Simulation summary

* amorphous SiO2 with 4.1 F per nm², reaction F* + BuSH → SBu* + HF (BuSH = butanethiol), 1.45 nm² cell: rev-vdW-DF2//r2SCAN+rVV10 (remark: r2SCAN+rVV10 missed its lab check on barriers; one patch of a glass that a learned potential made; the slab has a lower form) energy barrier with respect to the adsorbed state 1.66 eV, E$_{TS}$ relative to the separated reactants 1.09 eV
* otherwise H-passivated Si(001)-2×1 surface with rebonded SB steps, reaction GeH3* + H* → GeH2* + H2(g) (elimination from an adsorbed fragment; the group's H leaves with the other site's H, and its Ge atom bonds to that site) at two neighbouring rebonded atoms at a step's foot (Si-GeH3 and Si-H), 4.73 nm² simulation cell: HSE06-D3(BJ)//r2SCAN+rVV10 with a CCSD(T) cluster correction (remark: not checked against measurements) activation energy 3.07 eV, activation energy of the reverse reaction starting from the adsorbed products 1.96 eV